Compound, Space group, Method, Formation energy [eV atom⁻¹]
U4B3C5, Pmm2, r2SCAN meta-GGA, -0.45